We ran r²SCAN on V6RuIr (space group Amm2) and found that its elastic constant (C44) is 89.2 GPa, its elastic constant (C55) is 148 GPa and its elastic constant (C66) is 80.3 GPa. When trigonal Mo4MnK4O15 (space group No. 147) is calculated with r2SCAN+U, the shear modulus is 18.8 GPa, the Young's modulus is 49.0 GPa, the Poisson ratio is 0.30, the density is 3.64 g/cm³, the hydrostatic bulk modulus is 39.8 GPa and the universal anisotropy index is 0.32. When PaO2 (space group Fm-3m) is calculated with r²SCAN, the electrons per atom (filled shells, Pa 6d) is 1.5, the band centre from the Fermi level (filled shells, Pa 6d) is -7.06 eV, the electrons per atom (filled shells, Pa 5f) is 1.7, the band centre from the Fermi level (filled shells, Pa 5f) is -3.00 eV, the electrons per atom (filled shells, O 2p) is 4.6 and the band centre from the Fermi level (filled shells, O 2p) is -6.27 eV. When tetragonal Al8Co4Mg (space group No. 139) is calculated with r²SCAN, the wavelength (dip in reflectance) is 550 nm and the reflectance (dip in reflectance) is 41 %. When C12N2F10 (space group C2/c) is calculated with HSE, the calculated least direct gap is 2.91 eV and the calculated band gap with spin-orbit coupling is 2.83 eV. When Ca2CoIr3 (space group R-3m) is calculated with r²SCAN, the states at the Fermi level is 0.74 per eV per atom. We ran r²SCAN on Ta2Nb5Pd (space group I4/mmm) and found that its shear modulus is 56.8 GPa, its Young's modulus is 155 GPa, its Poisson ratio is 0.37, its density is 11.1 g/cm³, its hydrostatic bulk modulus is 192 GPa and its universal anisotropy index is 0.22. When tetragonal AuPdBa2 (space group No. 123) is calculated with r²SCAN, the states at the Fermi level is 0.52 per eV per atom.